DFT-LDA run on (10-10) GaAl5N6 surface (space group No. 157), slab thickness = 14.1 Å finished: electron affinity = 3.2 eV
PBE+D3(BJ) run on spinel CdIn2O4 (space group No. 227) finished: theoretical widest gap near the Fermi level = 0.899 eV, theoretical gap between filled and empty levels = 0.899 eV